Calculated properties

a mean-field microkinetic model on r2SCAN+rVV10//rev-vdW-DF2 (worse than guessing on published processes) run on Mo(N(CH3)2)4/H2 thermal ALD process for Mo on Mo(111), doses: 10 Pa for 2 s then 100 Pa for 10 s, with 5 s purges (remark: this model missed its lab check; the model has no sink for the precursor's carbon, so any that stays limits growth; saturation is unsure, as dense layers rebuild the surface; self-limited growth, with solid MoC favoured) finished: net Mo growth per cycle (300 °C) = 0.42 atoms/nm²
a mean-field microkinetic model on RPBE//rev-vdW-DF2 (worse than guessing on published processes) run on thermal ALD of MoSi2 on Mo/Si-terminated tetragonal MoSi2(110) from MoF6, then SiH4, doses: 10 Pa for 2 s then 100 Pa for 10 s, with 5 s purges (remark: this model missed its lab check; some by-products' volatility is assumed; saturation is unsure, as dense layers rebuild the surface; no growth of MoSi2; that may be false, as this functional puts deposition too far uphill) finished: net Mo growth per cycle (100 °C) = 0.14 atoms/nm², net Si growth per cycle (100 °C) = 0.29 atoms/nm²